Simulation summary

Crystal  System  Functional  Remark  Core-level Si 2p3/2 binding energy (from the vacuum level of the adsorbate-free surface, calibrated to one measured line) [eV]  Core-level Si 2p3/2 binding-energy shift (relative to the substrate's own line) [eV]
bare Si(100), with buckled dimers (p(2×2))  surface Si atom (bonded to 3 Si, and to O of the adsorbate; 0.3 Å below the adsorbate-free surface's top heavy atom; one of 2 alike) beside reacted MoO2Cl2 (split into ClMoO2 (on Si) and Cl (on Si)), coverage 0.85 per nm²  HSE06 ΔSCF on r2SCAN+rVV10 geometries  its lab check passed, but had no case like this; other products may be lower  105.04  0.75